BiLa5Sn2 (I4/mcm) was studied in r²SCAN, where its avg. Bader charge (La) equals 1.06 e, its avg. Bader charge (Sn) equals -1.76 e and its avg. Bader charge (Bi) equals -1.81 e.
Within r²SCAN+rVV10, CaCdCl6Tl2 (P4mm) is found to have a ΔE(VB1–VB2) of 0.00 eV.
In4S8Sb (Cm) was studied in r²SCAN+rVV10, where its formation enthalpy equals -0.54 eV/atom.
Within r²SCAN, Al3Fe8Nb (P3m1) is found to have a Nb 4d PDOS at EF (states/eV/Nb atom) of 0.62, a Fe 3d PDOS at EF (states/eV/Fe atom) of 0.58 and an Al 3p PDOS at EF (states/eV/Al atom) of 0.22.